First-principles data

r2SCAN meta-GGA gives orthorhombic La₂Au₃In₅ in Cmc2₁, no. 36 a La 5d orbital occupancy per atom of 2.2, an occupied La 5d band centre relative to E_F of -2.54 eV, a La 4f orbital occupancy per atom of 0.2, an occupied La 4f band centre relative to E_F of -1.71 eV, an Au 5d orbital occupancy per atom of 9.5 and an occupied Au 5d band centre relative to E_F of -5.09 eV.

r2SCAN meta-GGA gives cubic YIrPdIn in F-43m, no. 216 an In 5s orbital occupancy per atom of 1.1, an occupied In 5s band centre relative to E_F of -6.36 eV, an In 5p orbital occupancy per atom of 2.1 and an occupied In 5p band centre relative to E_F of -3.30 eV.

r²SCAN+rVV10 predicts that C20H15NS in P21 has a S 3p orbital occupancy per atom of 3.8 and a sulfur 3p band centre (filled states only, valence band top at zero) of -3.82 eV.

r2SCAN meta-GGA predicts that Ca2CuIn6Sn2 in P4/mmm has a Cu 3d orbital occupancy per atom of 9.7, an occupied Cu 3d band centre relative to E_F of -3.56 eV, an In 5s orbital occupancy per atom of 1.3, an occupied In 5s band centre relative to E_F of -5.24 eV, an In 5p orbital occupancy per atom of 2.1 and an occupied In 5p band centre relative to E_F of -3.22 eV.

r²SCAN+rVV10 predicts that BaAu2Te2 in Pnma has a Ba 5p orbital occupancy per atom of 6.0, a barium 5p band centre (filled states only, valence band top at zero) of -13.90 eV, an Au 5d orbital occupancy per atom of 9.8, a gold 5d band centre (filled states only, valence band top at zero) of -4.35 eV, a Te 5s orbital occupancy per atom of 1.9 and a tellurium 5s band centre (filled states only, valence band top at zero) of -11.71 eV.

r2SCAN meta-GGA gives orthorhombic La₄Pt₂Bi in Cmcm, no. 63 a La 5d orbital occupancy per atom of 2.0, an occupied La 5d band centre relative to E_F of -2.26 eV, a La 4f orbital occupancy per atom of 0.2, an occupied La 4f band centre relative to E_F of -2.26 eV, a Pt 5d orbital occupancy per atom of 8.9 and an occupied Pt 5d band centre relative to E_F of -3.78 eV.

r2SCAN meta-GGA gives orthorhombic LaPtAl₂ in Cmcm, no. 63 an Al 3p orbital occupancy per atom of 2.1 and an occupied Al 3p band centre relative to E_F of -2.87 eV.

r²SCAN+rVV10 predicts that CsRbGeTe3 in C2/m has a Cs 5p orbital occupancy per atom of 6.0, a cesium 5p band centre (filled states only, valence band top at zero) of -8.19 eV, a Rb 4p orbital occupancy per atom of 6.0, a rubidium 4p band centre (filled states only, valence band top at zero) of -10.90 eV, a Ge 4s orbital occupancy per atom of 1.4 and a germanium 4s band centre (filled states only, valence band top at zero) of -9.05 eV.

r²SCAN+U predicts that cubic Cs₂KCeBr₆ in Fm-3m, no. 225 has a Cs 5p orbital occupancy per atom of 6.0, a cesium 5p band centre (filled states only, valence band top at zero) of -8.48 eV, a K 3p orbital occupancy per atom of 6.0, a potassium 3p band centre (filled states only, valence band top at zero) of -13.00 eV, a Ce 5d orbital occupancy per atom of 1.7 and a Ce 4f orbital occupancy per atom of 1.2.

r²SCAN+U+rVV10 gives MnIn2SnBr6 in P21/c a Mn 3d orbital occupancy per atom of 5.2, a manganese 3d band centre (filled states only, valence band top at zero) of -3.98 eV, an In 5s orbital occupancy per atom of 2.0, an indium 5s band centre (filled states only, valence band top at zero) of -2.30 eV, an In 5p orbital occupancy per atom of 0.8 and a Sn 5s orbital occupancy per atom of 1.9.

r2SCAN meta-GGA gives tetragonal La₂Pd₃Sn₄Ge in P-4m2, no. 115 a Ge 4p orbital occupancy per atom of 2.7 and an occupied Ge 4p band centre relative to E_F of -3.85 eV.

r2SCAN meta-GGA predicts that YZn2 in Imma has an Y 4d orbital occupancy per atom of 2.6, an occupied Y 4d band centre relative to E_F of -1.87 eV, a Zn 3d orbital occupancy per atom of 9.9 and an occupied Zn 3d band centre relative to E_F of -7.22 eV.

r2SCAN meta-GGA predicts that La2Au4Al3Ge in P-4m2 has a La 5d orbital occupancy per atom of 2.2, an occupied La 5d band centre relative to E_F of -2.37 eV, a La 4f orbital occupancy per atom of 0.2, an occupied La 4f band centre relative to E_F of -1.97 eV, an Au 5d orbital occupancy per atom of 9.5 and an occupied Au 5d band centre relative to E_F of -5.40 eV.

r2SCAN meta-GGA predicts that Rh3SnBi2 in Cmcm has a Bi 6s orbital occupancy per atom of 1.7, an occupied Bi 6s band centre relative to E_F of -11.50 eV, a Bi 6p orbital occupancy per atom of 3.0 and an occupied Bi 6p band centre relative to E_F of -3.67 eV.

r2SCAN meta-GGA predicts that monoclinic Au₃AlSn₂ in Pm, no. 6 has a Sn 5p orbital occupancy per atom of 2.5 and an occupied Sn 5p band centre relative to E_F of -3.75 eV.

r2SCAN meta-GGA predicts that Ba2Pd3As in Pmm2 has an As 4p orbital occupancy per atom of 4.1 and an occupied As 4p band centre relative to E_F of -2.66 eV.

r2SCAN meta-GGA predicts that Rb2Sb2OF10 in P21/c has an O 2p orbital occupancy per atom of 5.1, an oxygen 2p band centre (filled states only, valence band top at zero) of -1.15 eV, a F 2p orbital occupancy per atom of 5.6 and a fluorine 2p band centre (filled states only, valence band top at zero) of -2.19 eV.

r2SCAN meta-GGA predicts that trigonal BaEuAl₄O₈ in P-31m, no. 162 has an Al 3p orbital occupancy per atom of 0.7, an aluminum 3p band centre (filled states only, valence band top at zero) of -7.79 eV, an O 2p orbital occupancy per atom of 5.2 and an oxygen 2p band centre (filled states only, valence band top at zero) of -6.79 eV.

r²SCAN+rVV10 predicts that RbK2SnSb3 in Cm has a Rb 4p orbital occupancy per atom of 6.0, an occupied Rb 4p band centre relative to E_F of -12.46 eV, a K 3p orbital occupancy per atom of 6.0, an occupied K 3p band centre relative to E_F of -15.46 eV, a Sn 5s orbital occupancy per atom of 1.6 and an occupied Sn 5s band centre relative to E_F of -7.16 eV.

r2SCAN meta-GGA predicts that tetragonal Rh₂PdSi₂ in P4/mbm, no. 127 has a Rh 4d orbital occupancy per atom of 8.4, an occupied Rh 4d band centre relative to E_F of -3.44 eV, a Pd 4d orbital occupancy per atom of 9.4, an occupied Pd 4d band centre relative to E_F of -2.90 eV, a Si 3p orbital occupancy per atom of 2.7 and an occupied Si 3p band centre relative to E_F of -4.88 eV.

r2SCAN meta-GGA gives BaAg2SiO4 in I222 an O 2p orbital occupancy per atom of 5.2 and an oxygen 2p band centre (filled states only, valence band top at zero) of -3.85 eV.

r2SCAN meta-GGA predicts that CeAu4Cd2 in I4/mmm has a Ce 5d orbital occupancy per atom of 2.4, an occupied Ce 5d band centre relative to E_F of -2.95 eV, a Ce 4f orbital occupancy per atom of 1.2, an occupied Ce 4f band centre relative to E_F of -0.55 eV, an Au 5d orbital occupancy per atom of 9.7 and an occupied Au 5d band centre relative to E_F of -4.69 eV.

r2SCAN meta-GGA predicts that orthorhombic Tl₂P₂S₆ in Immm, no. 71 has a Tl 6s orbital occupancy per atom of 1.9, a thallium 6s band centre (filled states only, valence band top at zero) of -3.75 eV, a Tl 6p orbital occupancy per atom of 0.8, a P 3p orbital occupancy per atom of 2.8, a S 3p orbital occupancy per atom of 4.5 and a sulfur 3p band centre (filled states only, valence band top at zero) of -2.34 eV.

r2SCAN meta-GGA gives hexagonal LaPt₆B₂ in P6/mmm, no. 191 a B 2p orbital occupancy per atom of 2.5 and an occupied B 2p band centre relative to E_F of -5.52 eV.